We ran r²SCAN+rVV10 on single Cs atom on freestanding pristine monolayer 1H-MoS₂ (relaxed adsorbed position, 81 atoms per periodic cell of the sheet) (remark: the spin state depends on the k-mesh) and found that its ε_HOMO relative to E_vac on the atom's side is -3.18 eV and its ε_LUMO relative to E_vac on the atom's side is -3.11 eV. We ran harmonic transition-state theory on rev-vdW-DF2 on the elementary step CH₂CHCHCH₂* + O* → CH₂CHCHCH* + OH* on Ru(0001) (remark: this method missed its lab check on barriers) and found that its log10 of the forward reaction rate per site in s⁻¹ at unit coverages and 200 °C is -1.2, its log10 of the forward reaction rate per site in s⁻¹ at unit coverages and 300 °C is 1.3, its log10 of the forward reaction rate per site in s⁻¹ at unit coverages and 400 °C is 3.1 and its log10 of the site-normalized backward rate constant in s⁻¹ at unit coverages, 300 °C is 4.6. When adsorbed atomic F on Al-terminated RuAl(100) is calculated with rev-vdW-DF2 (remark: this method missed its lab check on binding energies), the adsorption Gibbs free energy ΔG_ads(T, p) at T = 200 °C and p = 10 Pa, harmonic approximation is -4.93 eV, the adsorption Gibbs free energy ΔG_ads(T, p) at T = 300 °C and p = 10 Pa, harmonic approximation is -4.73 eV and the adsorption Gibbs free energy ΔG_ads(T, p) at T = 400 °C and p = 10 Pa, harmonic approximation is -4.53 eV. We ran transition-state theory on ωB97M-V//r²SCAN+rVV10 on the reaction CH3O3S* + H2 → MeSO3H + H* at a full inhibitor layer of methanesulfonic acid (bound by MeSO3H + OH* → CH3SO3* + H2O; 0.7 per nm²) on methylated a-SiO₂ slab modeling SiOCH, bearing 2.8 Si-CH₃ groups and 1.4 OH groups per nm² (surface cell area 1.45 nm², p = 10 Pa) (remark: r2SCAN+rVV10 missed its lab check on layers' densities and losses; one patch of a glass that a learned potential made; the slab may have a lower form) and found that its log10(r_net / s⁻¹) per site at 150 °C, competing reactions neglected is -20.4, its log10(r_net / s⁻¹) per site at 250 °C, competing reactions neglected is -16.1, its log10(r_net / s⁻¹) per site at 350 °C, competing reactions neglected is -13.2 and its log10(r_net / s⁻¹) per site at 450 °C, competing reactions neglected is -11.1. When 1,3-diisopropylimidazol-2-ylidene adsorbed on amorphous Al₂O₃ with 7.2 OH/nm² (simulation cell cross-section 2.22 nm²) is calculated with HSE06-D3(BJ)//r²SCAN+rVV10 (remark: not checked against measurements; one patch of a glass that a learned potential made; the slab has a lower form), the molecular E_ads, negative for exothermic adsorption is -2.13 eV. When HBr on H-terminated Si₀.₅Ge₀.₅(100)-(2×1), with one H per dimer atom (molecular adsorption, coverage 0.82 nm⁻²) is calculated with RPA@PBEsol//r²SCAN+rVV10 (remark: not checked against measurements; one random arrangement of the alloy), the ΔE_ads (negative means binding) is -0.14 eV. When an O atom (bonded to 1 Ga and 2 Zn at 1.77 to 1.99 Å) in InGaZnO₄ (amorphous, low density, 5.53 g/cm³) (pristine structure from quench run 3) is calculated with r²SCAN with semicore states (remark: such values missed their lab check; a learned potential made the glass; the sign means little, as η is near 1), the C_Q(¹⁷O) is -4.85 MHz. We ran r²SCAN ΔSCF on HSE06 geometries on an O atom (bonded to 2 Si at 1.62 Å with an angle of 132°; 3.8 Å from the defect's centre; 3.0 Å into the amorphous SiO2 from the interface) at a Si dangling bond (backed by three Si, a model of the Pb1 centre) with added Cl (charge 0; at the interface) in a stack of SiO₂-covered Si(001) (remark: atoms' shifts narrowly missed their lab check; one small model of the interface) and found that its E_B − ⟨E_B⟩ for O 1s (average taken inside the amorphous SiO₂ without the defect) is -0.35 eV. When SiCl₄ adsorbed on the clean anatase TiO₂(101) surface (molecular adsorption, coverage 0.86 nm⁻²) is calculated with RPBE-D3//r²SCAN+rVV10 (remark: not checked against measurements; at best metastable, as a reacted form is lower in r2SCAN+rVV10), the ΔE_ads (negative means binding) is -0.52 eV. We ran r²SCAN ΔSCF on r²SCAN+rVV10 geometries on a B atom (bonded to 3 Cl, and to N of the surface) of intact adsorbed BCl3 on a-Si₃N₄ with 4.3 NH₂ sites and 4.3 NH sites per nm² of surface (adsorption density 0.86 nm⁻²) (remark: not checked against measurements; one small patch, and a learned potential made the glass; the surface is metastable, as it has a lower form) and found that its B 1s binding energy shift relative to B bonded to 3 Cl in gas-phase BCl₃ is -3.65 eV, its initial-state contribution to the B 1s core-level shift relative to B bonded to 3 Cl in gas-phase BCl₃ is -2.23 eV and its B 1s final-state shift (screening part only) vs. B bonded to 3 Cl in BCl₃(g) is -1.42 eV. We ran PBE0-D3(BJ)//ωB97X-D3(BJ) on gaseous GeH2(CO) (name: carbonyldihydridogermanium) (remark: not checked against measurements) and found that its IE_v is 9.07 eV, its adiabatic ionization energy (AIE) is 8.53 eV, its adiabatic electron affinity is 0.70 eV and its vertical detachment energy of the anion is 1.41 eV. When HBr on clean monoclinic HfO₂(1̄11) (coverage 0.76 per nm², reacted: split into Br (on Hf) and H (on O), 1 Br-H bond opened) is calculated with HSE06-D3//r²SCAN+rVV10 (remark: not checked against measurements; other products may be lower), the reactive adsorption energy relative to the gas-phase molecule (negative = exothermic) is -2.38 eV. When an O atom (neighbours Ga at 1.89 Å (which has 4 O), In at 2.29 Å (5 O), In at 2.34 Å (5 O), In at 2.36 Å (6 O)) in amorphous In-Ga oxide (In:Ga = 3:1) (defect-free, quenched sample 2, 1 eV broadening, energy scale calibrated to ZnO's measured peak) is calculated with r²SCAN with a full core hole (remark: such values missed their lab check; a learned potential made the glass), the O K-edge absorption threshold (taken at a cross-section of 0.25 Mb) is 531.77 eV, the E_centroid (O K-edge XAS, 528–548 eV) is 538.05 eV, the oxygen K-edge absorption peak energy (1st of 2 peaks) is 533.4 eV and the O K-edge photoabsorption peak location (no. 2 of 2) is 537.4 eV. When the reaction SiH4(g) → SiH3* + H* (dissociative adsorption) at two bonded surface atoms (bare Ge and bare Ge) on otherwise hydrogen-terminated Ge(110) surface (periodic surface cell, 1.36 nm²) is calculated with r²SCAN+rVV10, the formed Si-Ge bond length in the final state (FS) is 2.39 Å and the formed H-Ge bond length in the final state (FS) is 1.54 Å. When HCl adsorbed on silicon (100)-(2×1) with one NH₂ and one H on every dimer, the NH₂ groups lined up on the same side of the row (coverage 0.85 per nm², reacted: split into Cl (unbound) and H (on N), 1 Cl-H bond opened) is calculated with rev-vdW-DF2//r²SCAN+rVV10 (remark: not checked against measurements; other products may be lower), the reactive adsorption energy relative to the gas-phase molecule (negative = exothermic) is -0.90 eV. We ran ωB97M-V//ωB97X-D3(BJ) on gaseous MoF2Cl3 (name: trichlorodifluoromolybdenum) and found that its Mo(4d) character of the attached electron's orbital at the anion's equilibrium geometry is 65 %, its Cl(3p) character of the attached electron's orbital at the anion's equilibrium geometry is 20 %, its F(2p) character of the attached electron's orbital at the anion's equilibrium geometry is 10 %, its proportion of the additional electron's orbital in the relaxed negative ion not described by the free atoms' occupied shells is 4 % and its root-mean-square radius of the excess electron's orbital at the optimized anion geometry is 1.6 Å.